According to r²SCAN on HSE06 geometries, an Au interstitial defect in 4H-carborundum in P6₃mc, No. 186 (4H polytype, charge +2, spin 1/2, about Cs symmetry, nucleus: Si with 4 C at 1.84 to 1.90 Å, 1 Au at 2.31 Å and 5 Si at 2.40 to 2.49 Å, part of the defect, 3.72 Å from the atom with the most spin) has a net spin within the atom's Voronoi cell of 0.021 electrons.

According to PBEsol on HSE06 geometries, the Sc–vacancy complex (Sc_Hf–v_O) in m-hafnium(IV) oxide (charge +2, spin 1/2, on the O site with 3 Hf at a mean 2.08 Å, about C1 symmetry, nucleus: Hf with 6 O at 2.02 to 2.22 Å, 3.61 Å from the atom with the most spin) has a net spin within the atom's Voronoi cell of -0.001 electrons.

According to PBEsol on HSE06 geometries, P on Si's site next to P on Si's site in ZrSiO4 in I41/amd (charge +1, spin 1/2, about Cs symmetry, nucleus: P with 4 O at 1.53 to 1.55 Å, part of the defect, 3.02 Å from the atom with the most spin) (remark: this charge is never the stable one) has a net spin within the atom's Voronoi cell of 0.002 electrons.

At the PBEsol on HSE06 geometries level, the Mg–Ta complex (Mg_Hf–Ta_Hf) in hafnium zirconate (HfZrO₄) in Pc, No. 7 (polar orthorhombic phase, Hf and Zr in alternate (001) planes, charge -2, spin 1/2, about C1 symmetry, nucleus: Zr with 7 O at 2.04 to 2.27 Å, 3.41 Å from the atom with the most spin) shows a net spin within the atom's Voronoi cell of 0.030 electrons.